Computed values

MgHf₂Au₆ intermetallic (No. 12); r2SCAN; DOS at the Fermi level: 0.31 per eV per atom
ScMg3Ag2 (P63/mmc); r2SCAN; DOS at the Fermi level: 0.63 per eV per atom
Ca₂LaAg₂Al₇ intermetallic (No. 166); r2SCAN; DOS at the Fermi level: 0.39 per eV per atom
yttrium palladium germanide (Y₂Pd₆Ge) (No. 164); r2SCAN; DOS at the Fermi level: 0.40 per eV per atom
yttrium palladium telluride (Y₂PdTe) (No. 160); r²SCAN+rVV10; DOS at the Fermi level: 0.32 per eV per atom
Cu₃GeSe₃S (No. 8); r2SCAN; DOS at the Fermi level: 0.55 per eV per atom
Sc₂PdGa intermetallic (No. 123); r2SCAN; DOS at the Fermi level: 0.47 per eV per atom
PtAl4B (I41/amd); r2SCAN; DOS at the Fermi level: 0.31 per eV per atom
manganese monogermanide (MnGe) (No. 198); r2SCAN; DOS at the Fermi level: 0.41 per eV per atom
molybdenum diphosphide (MoP₂) (No. 12); r2SCAN; DOS at the Fermi level: 0.22 per eV per atom
NbMnPt₂ intermetallic (No. 123); r2SCAN; DOS at the Fermi level: 0.27 per eV per atom
Eu2P3N7 (P-421m); r2SCAN; DOS at the Fermi level: 0.14 per eV per atom
NbFePt₃ intermetallic (No. 15); r2SCAN; DOS at the Fermi level: 0.57 per eV per atom
AgRu2(P2O7)2 (P-1); r2SCAN; DOS at the Fermi level: 0.15 per eV per atom
Ag₈Zn₄In intermetallic (No. 12); r2SCAN; DOS at the Fermi level: 0.24 per eV per atom
SmRhBi intermetallic (No. 62); r2SCAN; DOS at the Fermi level: 0.55 per eV per atom